compound & symmetry & case & method & remark & result \\
\hline
monoclinic ZrO2 & P21/c & Hf on Zr's site next to Ti on Zr's site, charge -1, spin 1/2, about C1 symmetry, nucleus: O with 2 Zr at 2.04 to 2.06 Å and 1 Ti at 2.06 Å, 2.06 Å from the atom with the most spin & PBEsol on HSE06 geometries & - & isotropic ¹⁷O hyperfine constant A$_{iso}$ 2.50 MHz; axial component of the ¹⁷O hyperfine tensor, (A∥ − A$_{iso}$)/2 -1.03 MHz; ¹⁷O nuclear quadrupole coupling e²Qq/h -0.66 MHz; Voronoi spin population of the atom 0.000 electrons \\
HfZrO$_{4}$ & Pc, No. 7 & Al$_{Zr}$-H$_{i}$ pair, polar orthorhombic phase, Hf and Zr in alternate (001) planes, charge +1, spin 1/2, about C1 symmetry, nucleus: O with 1 H at 0.98 Å, 1 Al at 1.93 Å, 1 Hf at 2.37 Å and 1 Zr at 2.61 Å, 2.76 Å from the atom with the most spin & DD-PBE0 on HSE06 geometries & a lower, rearranged state exists & isotropic ¹⁷O hyperfine constant A$_{iso}$ -5.46 MHz; axial component of the ¹⁷O hyperfine tensor, (A∥ − A$_{iso}$)/2 -3.66 MHz; ¹⁷O nuclear quadrupole coupling e²Qq/h -4.96 MHz; Voronoi spin population of the atom 0.018 electrons \\
monoclinic HfO2 & P21/c & Pd on Hf's site, charge +2, spin 1, about C1 symmetry, nucleus: O with 1 Pd at 2.10 Å and 3 Hf at 2.20 to 2.46 Å, 3.14 Å from the atom with the most spin & PBEsol on HSE06 geometries & - & isotropic ¹⁷O hyperfine constant A$_{iso}$ -4.23 MHz; axial component of the ¹⁷O hyperfine tensor, (A∥ − A$_{iso}$)/2 -4.58 MHz; ¹⁷O nuclear quadrupole coupling e²Qq/h -5.12 MHz; Voronoi spin population of the atom 0.060 electrons \\
beta-Ga$_{2}$O$_{3}$ & C2/m, No. 12 & Fe$_{Ga}$-Zr$_{Ga}$ pair, charge +1, spin 5/2, on the Ga site with 6 O at a mean 2.00 Å and the Ga site with 6 O at a mean 2.00 Å, about C1 symmetry, nucleus: O with 2 Ga at 1.84 to 1.95 Å and 1 Fe at 1.92 Å, 1.92 Å from the atom with the most spin & hybrid DFT (HSE06) & - & isotropic ¹⁷O hyperfine constant A$_{iso}$ -14.0 MHz; axial component of the ¹⁷O hyperfine tensor, (A∥ − A$_{iso}$)/2 -2.64 MHz; ¹⁷O nuclear quadrupole coupling e²Qq/h 4.17 MHz; electric field gradient asymmetry parameter 0.78; Voronoi spin population of the atom 0.157 electrons; PAW-sphere s spin population of the atom 0.009 electrons \\
α-Al$_{2}$O$_{3}$ & - & La$_{Al}$-O$_{i}$ pair, charge +2, spin 1, about C1 symmetry, nucleus: O with 3 Al at 1.85 to 1.95 Å and 1 La at 2.54 Å, 6.03 Å from the atom with the most spin & PBEsol on HSE06 geometries & - & isotropic ¹⁷O hyperfine constant A$_{iso}$ -7.00 MHz; axial component of the ¹⁷O hyperfine tensor, (A∥ − A$_{iso}$)/2 -6.91 MHz; ¹⁷O nuclear quadrupole coupling e²Qq/h 2.04 MHz; Voronoi spin population of the atom 0.096 electrons \\
alpha-quartz SiO$_{2}$ & P3$_{2}$21, No. 154 & Sn$_{Si}$-Na$_{i}$ pair, charge 0, spin 1/2, about C1 symmetry, nucleus: O with 2 Si at 1.61 to 1.62 Å, 3.46 Å from the atom with the most spin & r²SCAN on HSE06 geometries & in a test radical the isotropic part was over 25% off the all-electron value & isotropic ¹⁷O hyperfine constant A$_{iso}$ -16.7 MHz; axial component of the ¹⁷O hyperfine tensor, (A∥ − A$_{iso}$)/2 -2.00 MHz \\
bixbyite Y$_{2}$O$_{3}$ & - & F$_{O}$-Zr$_{Y}$ pair, charge -1, spin 1/2, on the Y site with 6 O at a mean 2.28 Å, about C1 symmetry, nucleus: O with 4 Y at 2.23 to 2.28 Å, 4.06 Å from the atom with the most spin & r²SCAN on HSE06 geometries & in a test radical the isotropic part was over 25% off the all-electron value & isotropic ¹⁷O hyperfine constant A$_{iso}$ -16.1 MHz; axial component of the ¹⁷O hyperfine tensor, (A∥ − A$_{iso}$)/2 -3.68 MHz \\
rock-salt MgO & - & F$_{O}$-Sc$_{Mg}$ pair, charge +1, spin 1/2, about C2v symmetry, nucleus: O with 6 Mg at 2.08 to 2.15 Å, 3.63 Å from the atom with the most spin, mean of 4 alike & hybrid DFT (HSE06) & - & isotropic ¹⁷O hyperfine constant A$_{iso}$ -1.11 MHz; axial component of the ¹⁷O hyperfine tensor, (A∥ − A$_{iso}$)/2 -0.32 MHz; ¹⁷O nuclear quadrupole coupling e²Qq/h 0.40 MHz; electric field gradient asymmetry parameter 0.66; Voronoi spin population of the atom 0.002 electrons \\
argutite (GeO$_{2}$) & - & Fe$_{Ge}$ center, charge 0, spin 1, about D2h symmetry, nucleus: O with 3 Ge at 1.88 to 1.91 Å, 3.93 Å from the atom with the most spin, mean of 8 alike & DD-PBE0 on HSE06 geometries & - & isotropic ¹⁷O hyperfine constant A$_{iso}$ -0.44 MHz; axial component of the ¹⁷O hyperfine tensor, (A∥ − A$_{iso}$)/2 -0.31 MHz; ¹⁷O nuclear quadrupole coupling e²Qq/h 8.01 MHz; Voronoi spin population of the atom 0.002 electrons \\
tetragonal SrTiO$_{3}$ & I4/mcm, No. 140 & Tc$_{Ti}$ center, charge 0, spin 3/2, about C1 symmetry, nucleus: O with 1 Ti at 1.92 Å, 1 Tc at 1.99 Å and 3 Sr at 2.71 to 2.78 Å, 1.99 Å from the atom with the most spin, mean of 2 alike & hybrid DFT (HSE06) & some of the distortion may be the host's own & isotropic ¹⁷O hyperfine constant A$_{iso}$ 0.51 MHz; axial component of the ¹⁷O hyperfine tensor, (A∥ − A$_{iso}$)/2 2.10 MHz; ¹⁷O nuclear quadrupole coupling e²Qq/h -2.70 MHz; electric field gradient asymmetry parameter 0.02; Voronoi spin population of the atom 0.086 electrons; spin-up minus spin-down p occupation in the atom's PAW sphere 0.041 electrons \\
zircon-type HfSiO$_{4}$ & - & Ti$_{Hf}$ center, charge +1, spin 1/2, about C1 symmetry, nucleus: O with 1 Si at 1.65 Å and 2 Hf at 2.17 to 2.26 Å, 2.41 Å from the atom with the most spin & hybrid DFT (HSE06) & - & isotropic ¹⁷O hyperfine constant A$_{iso}$ -34.6 MHz; axial component of the ¹⁷O hyperfine tensor, (A∥ − A$_{iso}$)/2 -37.0 MHz; ¹⁷O nuclear quadrupole coupling e²Qq/h 3.08 MHz; electric field gradient asymmetry parameter 0.35; Voronoi spin population of the atom 0.219 electrons; PAW-sphere s spin population of the atom 0.006 electrons \\
bixbyite In$_{2}$O$_{3}$ & - & Mg$_{In}$-Zn$_{In}$ pair, charge -1, spin 1/2, on the In site with 6 O at a mean 2.18 Å and the In site with 6 O at a mean 2.19 Å, about C1 symmetry, nucleus: O with 2 In at 2.17 to 2.26 Å and 1 Mg at 2.18 Å, with the most spin & r²SCAN on HSE06 geometries & this charge is never the stable one; in a test radical the isotropic part was over 25% off the all-electron value & isotropic ¹⁷O hyperfine constant A$_{iso}$ -93.2 MHz; axial component of the ¹⁷O hyperfine tensor, (A∥ − A$_{iso}$)/2 -115 MHz \\